At the r²SCAN level, Mn₃RhTi₄ (P4/mmm, tetragonal) (-4.5% strain along [110], no Poisson relaxation) shows a ⟨dNN⟩ of 2.486 angstrom, a minimum distance from Mn to its nearest neighbors of 2.448 angstrom and a longest Mn bond length in the first coordination shell of 2.594 angstrom.

According to r²SCAN, Hf3NbO8 (Cmmm) (+2% uniaxial strain along [001], other dimensions held) has a ⟨dNN⟩ of 2.182 angstrom, a minimum distance from Nb to its nearest neighbors of 2.177 angstrom and a longest Nb bond length in the first coordination shell of 2.190 angstrom.

At the r²SCAN level, Y2Hf2Ni3 (R-3m) (on the lattice of Y2Hf2Ir3) shows a ⟨dNN⟩ of 2.650 angstrom and an average distance from the Ni site to the atoms in its nearest-neighbour shell of 2.937 angstrom.

According to r²SCAN, Mg₃Ru₂Ti₃ (P6̄2m, hexagonal) (in the unit cell of Ti₃Ru₂In₃) has a ⟨dNN⟩ of 2.731 angstrom and an average Mg-site bond length (12 nearest neighbors) of 3.001 angstrom.

According to GGA-PBEsol, BaF₆Mo (R3̄, rhombohedral) ([112̄0], [0001] shear strain component = +3.38%) has a ⟨dNN⟩ of 2.029 angstrom, a minimum distance from F to its nearest neighbors of 1.955 angstrom and a longest F bond length in the first coordination shell of 1.961 angstrom.

According to HSE, BiO₆PbSbSr (F4̄3m, cubic) (in the unit cell of BaSrBiSbO₆) has a ⟨dNN⟩ of 2.218 angstrom and an average Pb-site bond length (12 nearest neighbors) of 3.015 angstrom.

At the r²SCAN level, Ag₂O₄Sc (I4₁/a, tetragonal) (under biaxial strain of +2% in the (001) plane, other dimensions fixed) shows a ⟨dNN⟩ of 2.111 angstrom, a minimum distance from O to its nearest neighbors of 2.087 angstrom and a longest O bond length in the first coordination shell of 2.359 angstrom.

According to r²SCAN, Zn2Ge2AsP2Sb (P1) (on the lattice of Zn2Sn2AsP2Sb) has a ⟨dNN⟩ of 2.489 angstrom and an average Ge-site bond length (4 nearest neighbors) of 2.533 angstrom.

At the GGA-PBEsol level, Te₄Ti₂V (P1̄, triclinic) (under biaxial strain of +2.4% in the (001) plane, other dimensions fixed) shows a ⟨dNN⟩ of 2.727 angstrom, a minimum distance from Ti to its nearest neighbors of 2.704 angstrom and a longest Ti bond length in the first coordination shell of 2.959 angstrom.

At the r²SCAN level, AuSi₂Sr (Cmcm, orthorhombic) (in the unit cell of SrPdSi₂) shows a ⟨dNN⟩ of 2.648 angstrom and an average Au-site bond length (5 nearest neighbors) of 2.517 angstrom.

According to r²SCAN, MoSi₄Ti₃ (Pm, monoclinic) (under biaxial strain of -4.5% in the (001) plane, other dimensions fixed) has a ⟨dNN⟩ of 2.373 angstrom, a minimum distance from Ti to its nearest neighbors of 2.427 angstrom and a longest Ti bond length in the first coordination shell of 2.693 angstrom.

At the HSE level, BiSF (P4/nmm) (on the lattice of YSF) shows a ⟨dNN⟩ of 2.568 angstrom and an average Bi-site bond length (4 nearest neighbors) of 2.487 angstrom.

According to GGA-PBEsol, Ag₃CrF₇ (Cm, monoclinic) (in the unit cell of Ag₃TiF₇) has a ⟨dNN⟩ of 1.966 angstrom and an average Cr-site bond length (6 nearest neighbors) of 1.846 angstrom.

At the r²SCAN level, GeHfO₄ (Pmmn, orthorhombic) (in the unit cell of HfTiO₄) shows a ⟨dNN⟩ of 1.954 angstrom and an average Ge-site bond length (4 nearest neighbors) of 1.924 angstrom.

At the GGA-PBEsol level, Sc3Mn2Pd (P4/mmm) (on the lattice of Ti3Mn2Pd) shows a ⟨dNN⟩ of 2.580 angstrom and an average distance from the Sc site to the atoms in its nearest-neighbour shell of 2.745 angstrom.

According to r²SCAN, Mg2Co2Ga3 (C2/m) (+2% biaxial strain in the (001) plane, other dimensions held) has a ⟨dNN⟩ of 2.470 angstrom, a minimum distance from Ga to its nearest neighbors of 2.348 angstrom and a longest Ga bond length in the first coordination shell of 3.235 angstrom.

According to r2SCAN+rVV10, Cl₇FGe₂Pb (Cm, monoclinic) (in the unit cell of Ge₂SnCl₇F) has a ⟨dNN⟩ of 2.240 angstrom and an average distance from the Pb site to the atoms in its nearest-neighbour shell of 2.639 angstrom.

According to r2SCAN+D3(BJ), SSe₉Ti₅ (P3m1, trigonal) (in the unit cell of Hf₅SSe₉) has a ⟨dNN⟩ of 2.584 angstrom and an average Ti-site bond length (6 nearest neighbors) of 2.589 angstrom.

According to rev-vdW-DF2, Hf₂SSe₅V (Cm, monoclinic) (in the unit cell of VPt₂SSe₅) has a ⟨dNN⟩ of 2.526 angstrom and an average Hf-site bond length (6 nearest neighbors) of 2.609 angstrom.

At the GGA-PBEsol level, MnTi2Se4 (C2/m) (spins up-up-down) shows a ⟨dNN⟩ of 2.533 angstrom.

At the GGA-PBEsol level, a freestanding sheet of BiInSnTe₄ (uniaxial Δa/a0 = +1%, with a the shortest lattice vector) shows a ⟨dNN⟩ of 3.000 angstrom, a height difference Δz between the highest and lowest atoms of 10.80 angstrom, a minimum distance from Bi to its nearest neighbors of 3.015 angstrom, a longest Bi bond length in the first coordination shell of 3.243 angstrom and an in-plane strain perpendicular to the loading direction of -0.391 %.

According to r²SCAN, Co₇CuNb₃Ti (R3m, rhombohedral) (-4.5% strain along [112̄0], no Poisson relaxation) has a ⟨dNN⟩ of 2.395 angstrom, a minimum distance from Ti to its nearest neighbors of 2.624 angstrom and a longest Ti bond length in the first coordination shell of 2.858 angstrom.

According to r²SCAN, TiPtGe (P21/m) (on the lattice of VPtGe) has a ⟨dNN⟩ of 2.531 angstrom and an average Ti-site bond length (12 nearest neighbors) of 2.720 angstrom.

At the r²SCAN level, AgCu (P21/m) (+1.5% uniaxial strain along [001], other dimensions held) shows a ⟨dNN⟩ of 2.600 angstrom, a minimum distance from Cu to its nearest neighbors of 2.504 angstrom and a longest Cu bond length in the first coordination shell of 3.100 angstrom.

According to r²SCAN, C15 Co₂Nb (+3% strain along [001], no Poisson relaxation) has a ⟨dNN⟩ of 2.497 angstrom, a minimum distance from Co to its nearest neighbors of 2.358 angstrom and a longest Co bond length in the first coordination shell of 2.394 angstrom.

According to r²SCAN, omega-Ti ([112̄0], [11̄00] shear strain component = +2.4%) has a ⟨dNN⟩ of 2.678 angstrom, a minimum distance from Ti to its nearest neighbors of 2.606 angstrom and a longest Ti bond length in the first coordination shell of 3.015 angstrom.

According to GGA-PBEsol, Ni₄Pd₃Pt (I4/mmm, tetragonal) (under biaxial strain of +3% in the (001) plane, other dimensions fixed) has a ⟨dNN⟩ of 2.630 angstrom, a minimum distance from Pd to its nearest neighbors of 2.628 angstrom and a longest Pd bond length in the first coordination shell of 2.746 angstrom.

According to HSE, MoNb₂O₈ (Cmm2, orthorhombic) (under biaxial strain of +3% in the (001) plane, other dimensions fixed) has a ⟨dNN⟩ of 1.849 angstrom, a minimum distance from O to its nearest neighbors of 1.690 angstrom and a longest O bond length in the first coordination shell of 2.284 angstrom.

At the r²SCAN level, Pt₈Ti (I4/mmm, tetragonal) (+1% strain along [001], no Poisson relaxation) shows a ⟨dNN⟩ of 2.730 angstrom, a minimum distance from Ti to its nearest neighbors of 2.748 angstrom and a longest Ti bond length in the first coordination shell of 2.753 angstrom.

According to GGA-PBEsol, Cu₅NiPt₄ (P4/mmm, tetragonal) (in the unit cell of Pt₄AuCu₅) has a ⟨dNN⟩ of 2.618 angstrom and an average Ni-site bond length (12 nearest neighbors) of 2.581 angstrom.

At the GGA-PBEsol level, RbLaS2 (R-3m) (on the lattice of RbLaSe2) shows a ⟨dNN⟩ of 3.091 angstrom and an average S-site bond length (3 nearest neighbors) of 2.945 angstrom.

At the GGA-PBEsol level, Hg₂Se₃TeZn₂ (C2, monoclinic) (in the unit cell of Cd₂Zn₂Se₃Te) shows a ⟨dNN⟩ of 2.514 angstrom and an average Hg-site bond length (4 nearest neighbors) of 2.690 angstrom.